DFT results

Ag<sub>2</sub>AlGaO<sub>4</sub> (#164), (1+1) SL
functional: DFT (r2SCAN)
remark: doubtful
hole mass (harmonic mean over directions): 2.514 m_e

Zn<sub>3</sub>CoN (#123)
functional: SevenNet-0 (machine-learned potential)
formation energy: 0.17 eV/atom